First-principles data

BaPtSb (P-6m2) by DFT-r2SCAN → crystal density 8.42 g/cm³, decomposition energy (negative if stable) -83 meV per atom, cohesive energy 4.51 eV/atom, density of states at the Fermi energy 0.59 per eV per atom